With r2SCAN, we obtain for BeSO4 (space group I-4) a density ρ of 2.50 g/cm³, an energy relative to competing phases of -185 meV per atom and a cohesive energy per atom of 5.00 eV atom⁻¹. As measured, it has a density of 2.44 g/cm³ (298 K).